First-principles data

At the r²SCAN level, Sc2ZrN2 (R-3m) shows a plasma frequency of 2.46 eV, a Fermi velocity v$_{F}$ (rms) of 3.89 ×10⁵ m/s, a resistivity–mean free path product (ρλ) of 32.8 ×10⁻¹⁶ Ω m², a smallest principal plasma frequency of 1.26 eV, an ω$_{p}$,max of 2.88 eV and a product of bulk resistivity and mean free path (ρ$_{0λ}$) along the optimal axis of 24.3 ×10⁻¹⁶ Ω m².
At the r²SCAN level, SrCu$_{2}$Sn (R$\bar{3}$m, #166) shows a calculated band gap of 0.00 eV.
According to r²SCAN, Sr$_{3}$Au$_{3}$Al$_{2}$ (Cmcm, #63) has an elastic shear modulus of 17.8 GPa, a Young's modulus of 47.0 GPa, a Poisson's ratio (μ) of 0.32, a mass per unit volume of 7.31 g/cm³, a bulk modulus B of 43.0 GPa and an A^U of 0.65.
According to r²SCAN, Sc$_{12}$Pd$_{6}$Bi (Im$\bar{3}$, #204) has a bare conduction-electron plasma energy E$_{p}$ of 1.69 eV, a first (lowest) plasmon energy of 12.55 eV, a solar absorptance of an opaque sample of 45 %, a fraction of daylight transmitted by a 10-nm-thick film of 27 % and a mean imaginary part of the interband dielectric function from 800 to 2500 nm of 40.
According to r²SCAN, Zr$_{3}$Au$_{2}$Al (Fd$\bar{3}$m, #227) has an electron occupation of the 4d subshell per zirconium atom of 3.1, a barycentre of the filled part of the Zr 4d band referenced to the Fermi energy of -1.74 eV, an electron occupation of the 5d subshell per gold atom of 9.5, a barycentre of the filled part of the Au 5d band referenced to the Fermi energy of -5.59 eV, an electron occupation of the 3p subshell per aluminum atom of 2.7 and a barycentre of the filled part of the Al 3p band referenced to the Fermi energy of -3.24 eV.
According to r²SCAN, PaCmO$_{4}$ (R$\bar{3}$m, #166) has an in-plane (ab) hole effective mass of 8.5 m_0 and a hole effective mass along c of 32 m_0.
According to r²SCAN, AgCu$_{2}$AlSe$_{4}$ (I$\bar{4}$2m, #121) has an electron occupation of the 4d subshell per silver atom of 9.7, a barycentre of the filled part of the Ag 4d band referenced to the Fermi energy of -3.78 eV, an electron occupation of the 3d subshell per copper atom of 9.6, a barycentre of the filled part of the Cu 3d band referenced to the Fermi energy of -2.26 eV, an electron occupation of the 3p subshell per aluminum atom of 1.7 and an electron occupation of the 4p subshell per selenium atom of 4.7.
According to r²SCAN+rVV10, LaAgI$_{4}$ (C2/m, #12) has an E$_{form}$ of -1.20 eV atom⁻¹.
At the r²SCAN level, LaRh (Pnma, #62) shows an electron occupation of the 5d subshell per lanthanum atom of 2.1, a barycentre of the filled part of the La 5d band referenced to the Fermi energy of -2.12 eV, an electron occupation of the 4f subshell per lanthanum atom of 0.2, a barycentre of the filled part of the La 4f band referenced to the Fermi energy of -1.71 eV, an electron occupation of the 4d subshell per rhodium atom of 8.4 and a barycentre of the filled part of the Rh 4d band referenced to the Fermi energy of -2.10 eV.
At the r²SCAN level, Y$_{3}$Mg$_{3}$ZnAl$_{2}$ (P$\bar{6}$2m, #189) shows a bare conduction-electron plasma energy E$_{p}$ of 2.60 eV, a lowest of the three principal unscreened plasma energies of 1.87 eV, a first (lowest) plasmon energy of 12.43 eV, a negative of the ratio of the real to the imaginary part of the permittivity at 633 nm of 0.28, a solar absorptance of an opaque sample of 38 % and a fraction of daylight transmitted by a 10-nm-thick film of 22 %.
According to r²SCAN, CaYCo$_{4}$Ge$_{4}$ (P4/mmm, #123) has an average Bader volume of Ca of 13.0 Å^3, an average Bader volume of Y of 15.0 Å^3, an average Bader volume of Co of 13.9 Å^3 and an average Bader volume of Ge of 18.8 Å^3.
According to r²SCAN, La3Pd4Si2 (C2/m) has a R at λ = 450 nm of 42 %, a R at λ = 550 nm of 45 %, a R at λ = 633 nm of 50 % and a R at λ = 650 nm of 50 %.